First-principles data

Y<sub>4</sub>CuZn<sub>2</sub>Ga in R-3m was studied in HSE06, where its calculated band gap equals 0.0 eV. Al substituting for Ni in Ni3C in R-3c (4.17% Al) was studied in HSE06, where its density of states within about 0.4 eV of the Fermi level equals 0.327 states/eV per atom.